When an Y₄Sb₃O(110) slab (P4/nmm, No. 129) is calculated with r2SCAN, the E_surf is 0.73 J m⁻².
We ran r2SCAN on Ti₈O₁₅ (Cmm2, No. 35) and found that its formation energy per atom is -3.23 eV per atom. Experiment gives Ti8O15 (P-1) a formation enthalpy of -7105 kJ/mol (298 K).
When TcSc₃Ba₄O₁₂ (R3̄m, No. 166) is calculated with HSE06, the calculated electronic band gap is 1.36 eV.
When Ge₃Sb₂O₉ (P6₃/m, No. 176) is calculated with r²SCAN, without spin-orbit coupling, averaged at 300 K, over all directions, the avg. m_h* is 1.83 m₀.
We ran G0W0 with spin-orbit coupling on TiPbBa₂O₆ (R3̄m, No. 166) and found that its calculated electronic band gap is 2.39 eV.
We ran HSE06 on MgPbTeO₆ (P321, No. 150) and found that its calculated electronic band gap is 2.68 eV.
We ran HSE06, as a correction to r²SCAN+rVV10 on a rock-salt lithium iodide(100) slab (against: Si) and found that its ionisation energy calculated with HSE06 is 6.48 eV and its depth of the HSE06 conduction band minimum below the vacuum level is 1.17 eV. Measurements on LiI (Fm-3m) find an ionisation energy of 7.3 eV (photoemission threshold) and an electron affinity of 1.4 eV.
When CoSrAs (P2₁3, No. 198) is calculated with r2SCAN, the density is 5.28 g/cm^3, the energy above the lowest-energy combination of other phases is 246 meV/atom and the cohesive energy of the solid is 3.75 eV per atom.
We ran r²SCAN+rVV10 on Y2PtTe2 (Pn-3m) and found that its magnetic moment is 0.00 Bohr magnetons per atom.
When GaIn₂Ni₇N₂ (Amm2, No. 38) is calculated with revTPSS, the average volume per atom is 11.4 Å³/atom.
We ran r2SCAN on ThGa₂Na₂Si₃O₁₂ (I4₁/acd, No. 142) and found that its density is 5.29 g/cm^3, its energy above the lowest-energy combination of other phases is 76 meV/atom and its cohesive energy of the solid is 5.88 eV per atom.
We ran r2SCAN on Ni₂SiP (Pnma, No. 62) and found that its magnetic moment is 0.00 Bohr magnetons per atom.
When a single copper impurity atom in NiCo₁₄ (P4₂/mnm, No. 136) is calculated with r2SCAN, the Cu solution energy E_sol is 0.41 eV, the E_sol(Cu) at the solubility limit is 0.41 eV, the misfit volume of Cu is 1.0 Å3 and the change in heat of solution ΔH_sol on going from the elemental reference to saturation is 0.00 eV.
We ran HSE06 on Sr₄Li₄Sb₃As (Pmn2₁, No. 31) and found that its calculated electronic band gap is 1.29 eV.
We ran r²SCAN+rVV10 on ordered Ga₀.₅Al₀.₅Te (Cm, No. 8) and found that its density is 4.71 g/cm^3, its energy above the lowest-energy combination of other phases is -3 meV/atom and its cohesive energy of the solid is 3.39 eV per atom.
When AlCo₂Ge₂ (P3̄m1, No. 164) is calculated with r2SCAN, the magnetic moment is 0.00 Bohr magnetons per atom.